{"compound": "hydroxylated m-HfO2(-111) slab with 2.3 singly coordinated and 2.3 bridge-bonded OH groups per nm² of surface", "system": "surface O atom (bonded to 3 Hf, and to Co of the adsorbate; 1.2 Å below the adsorbate-free surface's top heavy atom) beside the adsorbed product of the step Co(CO)3(NO) → Co(CO)2(NO)* + CO, coverage = 0.76/nm2", "method": "r2SCAN on r2SCAN+rVV10 geometries", "remark": "the product may have lower forms", "atoms-in-molecules (AIM) charge on O in the ground state [e]": -1.30}